First-principles data

DFT (PBEsol) predicts that a Cs2PdC2(11-20) slab in P-3m1 (11.5 Å film) (remark: doubtful: it includes the strain energy of another functional's geometry) has a specific surface energy of 0.25 J m⁻².
DFT (PBE) predicts that a LaPtIn(10-10) slab in P-62m (6.7 Å film) has a specific surface energy of 1.03 J m⁻².
MACE-MPA-0 (machine-learned potential) predicts that a sodalite-type magnesium monoxide(001) slab (6.6 Å film) has a specific surface energy of 2.10 J m⁻². Experiment gives MgO (rock-salt, Fm-3m) a surface energy of 1.15 J/m² ((001) face).
DFT (PBE) predicts that a MoPt(100) slab in Pmma (9.0 Å film) has a specific surface energy of 2.24 J m⁻².
DFT (PBEsol) predicts that a MgPb(100) slab in Pmma (16.0 Å film) (remark: doubtful: the cells may differ in a second way, such as a distortion that only some of them made, so their differences needn't come from the stated change) has a specific surface energy of 0.45 J m⁻².
PET-MAD-S 1.6 (machine-learned potential) gives an ordered Ta0.5Nb0.5N(11-20) slab in P-6m2 (7.4 Å film) a specific surface energy of 2.60 J m⁻².
DFT (PBEsol) predicts that the (110) surface of Fe3NiB2 in Fmm2 (7.2 Å film) has a specific surface energy of 2.87 J m⁻².
DFT (PBE) predicts that a CoAgIr(100) slab in Imm2 (5.4 Å film) (remark: doubtful: it includes the strain energy of another functional's geometry) has a specific surface energy of 2.23 J m⁻².
SevenNet-l3i5 (machine-learned potential) predicts that a NiFe(110) slab in P4/mmm (6.9 Å film) has a specific surface energy of 2.29 J m⁻².
r²SCAN+rVV10 predicts that a fcc iridium(110) slab in Fm-3m (16.3 Å film) (remark: doubtful: it includes the strain energy of another functional's geometry) has a specific surface energy of 3.48 J m⁻².
DFT (PBE) predicts that an alpha-cristobalite silicon(IV) oxide(100) slab in P43212 (10.2 Å film) has a specific surface energy of 1.89 J m⁻². In experiments on SiO2 (phase not stated), the mean surface energy is 0.287 J/m² (surface free energy in vacuo).
MACE-MPA-0 (machine-learned potential) gives the (010) surface of Al2O3 in Pbcn (7.2 Å film) a specific surface energy of 1.92 J m⁻². Measurements on Al2O3 (phase not stated) find a mean surface energy of 0.905 J/m² (polycrystal).
DFT (PBE) predicts that the (11-20) surface of CoCuSn2 in P-3m1 (8.0 Å film) (remark: doubtful: it includes the strain energy of another functional's geometry) has a specific surface energy of 1.09 J m⁻².
EAM (force field) predicts that a CoPt2Cu(110) slab in Pmmm (8.6 Å film) has a specific surface energy of 2.40 J m⁻².
PW91 predicts that a β-LiAsSe2(010) slab (5.4 Å film) (remark: doubtful: it includes the strain energy of another functional's geometry) has a specific surface energy of 0.13 J m⁻².
DFT (PBEsol) gives the (100) surface of La3Sc in Imm2 (9.0 Å film) a specific surface energy of 0.94 J m⁻².